Calculated properties

ScNiGaN (P4/nmm)
functional: r²SCAN
number of 4p electrons per gallium atom in filled states: 2.0
occupied Ga 4p band centre relative to E_F: -3.79 eV
number of 2p electrons per nitrogen atom in filled states: 4.2
occupied N 2p band centre relative to E_F: -4.61 eV

Rb₂USCl₅ (I4mm)
functional: r²SCAN+U
number of 4p electrons per rubidium atom in filled states: 6.0
VBM-referenced center of mass of the occupied Rb 4p partial DOS: -9.65 eV
number of 6d electrons per uranium atom in filled states: 2.6
number of 5f electrons per uranium atom in filled states: 2.7
VBM-referenced center of mass of the occupied U 5f partial DOS: -0.81 eV
number of 3p electrons per sulfur atom in filled states: 4.5

ScNi₈ (I4/mmm)
functional: r²SCAN
number of 3d electrons per scandium atom in filled states: 2.1
occupied Sc 3d band centre relative to E_F: -2.69 eV
number of 3d electrons per nickel atom in filled states: 8.8
occupied Ni 3d band centre relative to E_F: -2.12 eV

Y3Zn4Ga2 (C2/m)
functional: r²SCAN
number of 4p electrons per gallium atom in filled states: 3.0
occupied Ga 4p band centre relative to E_F: -2.17 eV

Li₅Ni₃Sn₂O₁₀ (P-1)
functional: r²SCAN+U
number of 2p electrons per oxygen atom in filled states: 5.2
VBM-referenced center of mass of the occupied O 2p partial DOS: -2.83 eV

Pb₂(PO₄)I (P2₁/c)
functional: r²SCAN
number of 2p electrons per oxygen atom in filled states: 5.0
VBM-referenced center of mass of the occupied O 2p partial DOS: -3.38 eV
number of 5p electrons per iodine atom in filled states: 5.4
VBM-referenced center of mass of the occupied I 5p partial DOS: -0.79 eV

Mg₂Rh₃Sb₂ (R3m)
functional: r²SCAN
number of 4d electrons per rhodium atom in filled states: 8.7
occupied Rh 4d band centre relative to E_F: -2.82 eV
number of 5s electrons per antimony atom in filled states: 1.6
occupied Sb 5s band centre relative to E_F: -10.65 eV
number of 5p electrons per antimony atom in filled states: 3.7
occupied Sb 5p band centre relative to E_F: -4.41 eV

AcPdGa (P-6m2)
functional: r²SCAN
number of 4s electrons per gallium atom in filled states: 1.2
occupied Ga 4s band centre relative to E_F: -6.34 eV
number of 4p electrons per gallium atom in filled states: 2.1
occupied Ga 4p band centre relative to E_F: -2.14 eV

TmCo₂B₂C (I4/mmm)
functional: r²SCAN
number of 5d electrons per thulium atom in filled states: 1.9
occupied Tm 5d band centre relative to E_F: -3.99 eV
number of 3d electrons per cobalt atom in filled states: 7.8
occupied Co 3d band centre relative to E_F: -2.14 eV
number of 2p electrons per boron atom in filled states: 2.6
occupied B 2p band centre relative to E_F: -4.49 eV

CoSc₂IrO₈ (Cmmm)
functional: r²SCAN+U
number of 2p electrons per oxygen atom in filled states: 4.9
occupied O 2p band centre relative to E_F: -3.06 eV

VRhPd (Cmcm)
functional: r²SCAN
number of 3d electrons per vanadium atom in filled states: 3.8
occupied V 3d band centre relative to E_F: -2.03 eV
number of 4d electrons per rhodium atom in filled states: 8.2
occupied Rh 4d band centre relative to E_F: -3.04 eV
number of 4d electrons per palladium atom in filled states: 9.2
occupied Pd 4d band centre relative to E_F: -3.42 eV

LaInAs (P4/nmm)
functional: r²SCAN+rVV10
number of 4s electrons per arsenic atom in filled states: 1.5
occupied As 4s band centre relative to E_F: -10.89 eV
number of 4p electrons per arsenic atom in filled states: 3.7
occupied As 4p band centre relative to E_F: -2.78 eV

Ca₂Ag₃ZnSn₄ (P-4m2)
functional: r²SCAN
number of 5p electrons per tin atom in filled states: 3.4
occupied Sn 5p band centre relative to E_F: -2.63 eV

YMg₂Co (Cmcm)
functional: r²SCAN
number of 4d electrons per yttrium atom in filled states: 2.6
occupied Y 4d band centre relative to E_F: -1.57 eV
number of 3d electrons per cobalt atom in filled states: 8.0
occupied Co 3d band centre relative to E_F: -1.89 eV

CaMn₂Al₉ (P6/mmm)
functional: r²SCAN
number of 3d electrons per manganese atom in filled states: 6.0
occupied Mn 3d band centre relative to E_F: -2.21 eV
number of 3p electrons per aluminum atom in filled states: 2.2
occupied Al 3p band centre relative to E_F: -3.83 eV

Sr₂Pd₃Sn₅ (Ibam)
functional: r²SCAN
number of 4d electrons per palladium atom in filled states: 9.4
occupied Pd 4d band centre relative to E_F: -3.37 eV
number of 5s electrons per tin atom in filled states: 1.5
occupied Sn 5s band centre relative to E_F: -7.42 eV
number of 5p electrons per tin atom in filled states: 2.9
occupied Sn 5p band centre relative to E_F: -2.85 eV